Simulation summary

Within r2SCAN+rVV10, CdIn$_{2}$GeP$_{4}$(010) surface in Pmn2$_{1}$ is found to have a surface energy γ of 0.75 J/m². Within r2SCAN meta-GGA, LuHO(110) surface in F$\bar{4}$3m is found to have a surface energy γ of 1.22 J/m². Within r2SCAN meta-GGA, MgBeS$_{2}$(320) surface in Pna2$_{1}$ is found to have a surface energy γ of 0.57 J/m². Within r2SCAN+rVV10, Ag$_{2}$GeTe$_{3}$(11$\bar{1}$) surface in Cc is found to have a surface energy γ of 0.41 J/m². Within r2SCAN+rVV10, Cs$_{2}$C$_{2}$O$_{4}$(201) surface in Pbam is found to have a surface energy γ of 0.29 J/m². Within r2SCAN+rVV10, TaTe(115) surface in P4/nmm (remark: perhaps lowered by a distortion) is found to have a surface energy γ of 0.29 J/m². Ba$_{2}$Pt$_{3}$(041) surface in Cmce was studied in r2SCAN+rVV10, where its surface energy γ equals 0.99 J/m². ordered K$_{0.5}$Li$_{0.5}$ScTe$_{2}$(130) surface in Cmcm was studied in r2SCAN+rVV10, where its surface energy γ equals 0.41 J/m².